Calculations on hexagonal WC (+3% biaxial strain in the (11-20) plane, other dimensions held) with DFT (r2SCAN) yield a lowest zone-center optical phonon frequency (negative if imaginary) of 465.4 cm⁻¹.

With DFT (PBEsol), we obtain for orthorhombic HgBaSe$_{2}$ [Amm2, orthorhombic] a lowest zone-center optical phonon frequency (negative if imaginary) of 25.46 cm⁻¹.

With DFT (r2SCAN), we obtain for orthorhombic ordered Cd$_{0.5}$Hg$_{0.5}$Te [Pmm2, orthorhombic] a lowest zone-center optical phonon frequency (negative if imaginary) of 18.13 cm⁻¹.

Calculations on monoclinic PdCo$_{4}$Ni [P2/m, monoclinic] with DFT (r2SCAN) yield a lowest zone-center optical phonon frequency (negative if imaginary) of 94.14 cm⁻¹.